Calculated properties

HSE06 predicts that ordered Sn0.5Ge0.5Se0.5Te0.5 (space group R3m, rhombohedral) has a calculated minimum direct band gap of 0.653 eV.